First-principles data

Within DFT-r2SCAN, SrPtSn2 in P21/m is found to have a bulk modulus B_0 of 69 GPa. Within r2SCAN+rVV10, K2CuInCl6 in Fm-3m is found to have a distance to the convex hull of 36 meV per atom, an E_coh of 3.28 eV per atom and a ρ_calc of 3.15 g/cm^3. YPt₂GaGe in P4/nmm was studied in DFT-r2SCAN, where its EFG tensor eigenvalue V_zz for Y equals 3.85 ×10²¹ V/m², its asymmetry parameter η of the Y EFG tensor equals 0.00, its EFG tensor eigenvalue V_zz for Ga equals -2.03 ×10²¹ V/m², its asymmetry parameter η of the Ga EFG tensor equals 0.00, its absolute value of the nuclear quadrupole coupling constant of gallium equals 8.39 MHz and its highest Ga NQR frequency equals 4.20 MHz. SrPdCuGe₂ in I4̄m2 was studied in DFT-r2SCAN, where its V/N equals 19.2 Å³/atom. Mg₅In in Cm was studied in DFT-r2SCAN, where its width of the hyperbolic frequency range equals 0.00 eV and its absorptive part ε_2 of the interband dielectric function averaged from 800 to 2500 nm equals 85. Within r2SCAN shifted to the HSE06 gap, Ag8SiS6 in Pna21 is found to have a refractive index n_a at 589 nm of 3.03, a n (E ∥ b, λ = 589 nm) of 3.02 and a refractive index along the c axis at 589 nm of 2.99. Within DFT-r2SCAN, Hf8In2C3N3 in P-3m1 is found to have a L* of 79, an a* (CIELAB colour) of -1, a CIELAB yellow-blue coordinate b* of 5 and a CIELAB chroma C* of 5. La₈P₃Se₄F in R3̄m was studied in r2SCAN+rVV10, where its width of the hyperbolic frequency range equals 0.00 eV and its absorptive part ε_2 of the interband dielectric function averaged from 800 to 2500 nm equals 14. Within r2SCAN+rVV10, FrSnAs in P63mc is found to have an EFG tensor eigenvalue V_zz for Fr of -29.1 ×10²¹ V/m², an asymmetry parameter η of the Fr EFG tensor of 0.00, an EFG tensor eigenvalue V_zz for Sn of -15.3 ×10²¹ V/m², an asymmetry parameter η of the Sn EFG tensor of 0.00, an EFG tensor eigenvalue V_zz for As of -9.00 ×10²¹ V/m² and an asymmetry parameter η of the As EFG tensor of 0.00. BaZnInBi₂ in C2/m was studied in r2SCAN+rVV10, where its Im ε_inter at ħω = 3 eV equals 17 and its Im ε_inter at ħω = 5 eV equals 5.4. Within DFT-r2SCAN, Sc₂AuSe in Cmcm is found to have a heat of formation of -1.34 eV per atom. Y₃RuGe₃ in C2/m was studied in DFT-r2SCAN, where its reflectance at 450 nm equals 45 %, its reflectance at 550 nm equals 42 %, its reflectance at 633 nm equals 40 % and its reflectance at 650 nm equals 40 %.